First-principles data

* interstitial F at the (101) twin boundary in MnP-type NiSi, 0.99 solute atoms per nm²: DFT-r2SCAN (remark: a lower structure may exist) nearest-neighbor F-Si distance (shortest) 1.74 angstrom, nearest-neighbor F-Ni distance (shortest) 2.00 angstrom, fluorine solute charge by Bader partitioning -0.90 e, increase in normal expansion over the pure, solute-free grain boundary 0.07 angstrom